Computed values

r²SCAN gives CrMo3C2 (space group Fmm2, orthorhombic) a mean distance from Mo to its 4 nearest neighbours of 2.279 Å.